First-principles data

## monoclinic ordered Sn$_{0.375}$Ge$_{0.375}$Si$_{0.25}$ (Pm, #6), As incorporated on the Sn sublattice (next to 2 Ge, 1 Si and 1 Sn), 1 in every 12 substituted
LDA results
remark: doubtful: it includes the strain energy of another functional's geometry
substitution energy: 0.18 eV